Q: What does DFT-LDA give for InGa₂NSb₂ (space group Imm2)?
A: The cell volume per atom is 22.7 Å3/atom.

Q: What does hybrid DFT (HSE06) give for Cd4SeS2Te (space group Cm)?
A: The cell volume per atom is 28.7 Å3/atom.

Q: What does PET-OMAD-S (machine-learned potential) give for NbTaAsN (space group Pmm2)?
A: The cell volume per atom is 13.9 Å3/atom.

Q: What does DFT (r2SCAN) give for Ca₄Te₃O (space group Pm3̄m)?
A: The cell volume per atom is 29.0 Å3/atom.

Task: estimate the r2SCAN+D3(BJ)-ATM result for WZnCdMgO₆ (space group R3).
Answer: cell volume per atom 11.1 Å3/atom

Task: estimate the HSE06+D3(BJ) result for ordered Mo₀.₅W₀.₅Se₁.₇₅S₀.₂₅ (space group Cm).
Answer: cell volume per atom 18.6 Å3/atom

Task: estimate the DFT (r2SCAN) result for Ga₃In₃As₄Sb₂ (space group P3m1).
Answer: cell volume per atom 27.7 Å3/atom

Q: What does DFT (PBEsol) give for CdB₂O₄ (space group Cccm) (+1.6% [100] uniaxial strain)?
A: The cell volume per atom is 9.5 Å3/atom.

Q: What does DFT (r2SCAN) give for ordered In₀.₂₅Ga₀.₅Al₀.₂₅Sb₀.₂₅P₀.₇₅ (space group Pm)?
A: The cell volume per atom is 23.6 Å3/atom.

Task: estimate the HSEsol+SOC result for InPdNb₄ (space group P2/m).
Answer: cell volume per atom 17.3 Å3/atom

Q: What does DFT (r2SCAN) give for Ta4N3 (space group I4/mmm) (+2.4% uniaxial strain along [001])?
A: The cell volume per atom is 11.9 Å3/atom.

Task: estimate the DFT (PBEsol) result for Al₂CuCo (space group Cmme).
Answer: cell volume per atom 12.1 Å3/atom

Q: What does PET-MAD-S 1.6+D3(BJ) (machine-learned potential) give for Zn₆Te₅S (space group Cm) (+1% biaxial strain parallel to (001))?
A: The cell volume per atom is 26.7 Å3/atom.

Q: What does DFT (r2SCAN) give for InTi₂ (space group P6₃/mmc)?
A: The cell volume per atom is 18.4 Å3/atom.

Q: What does DFT (PBEsol) give for SnRh₆Sb (space group Fm3̄m)?
A: The cell volume per atom is 14.9 Å3/atom.

Q: What does PET-OMat-S+D3(BJ) (machine-learned potential) give for GaCuSeTe (space group I2₁2₁2₁) (+1.6% biaxial strain parallel to (100))?
A: The cell volume per atom is 24.5 Å3/atom.

Task: estimate the PET-MAD-S 1.6+D3(BJ) (machine-learned potential) result for 1T-HfS₂.
Answer: cell volume per atom 22.4 Å3/atom

Task: estimate the DFT-LDA result for Co2Al2Ge (space group P-3m1).
Answer: cell volume per atom 12.9 Å3/atom

Q: What does hybrid DFT (HSE06) give for AlGa₂AsSb₂ (space group P3m1) (+2.25% [0001] uniaxial strain)?
A: The cell volume per atom is 27.5 Å3/atom.

Task: estimate the hybrid DFT (HSE06) result for CoSc₄ (space group I4/m) (-0.5% biaxial strain parallel to (100)).
Answer: cell volume per atom 20.9 Å3/atom

Q: What does r2SCAN+SOC give for TaRbF₃ (space group Pm3̄m) (-2.25% biaxial strain parallel to (001))?
A: The cell volume per atom is 15.7 Å3/atom.

Task: estimate the HISS+SOC result for BaCaAg2AsP (space group C2/m).
Answer: cell volume per atom 24.1 Å3/atom

Q: What does SevenNet-0 (machine-learned potential) give for Cu₃Pt₄ (space group R3)?
A: The cell volume per atom is 14.1 Å3/atom.

Task: estimate the DFT (r2SCAN) result for Sc6PtAuIn4 (space group I4/mmm).
Answer: cell volume per atom 21.2 Å3/atom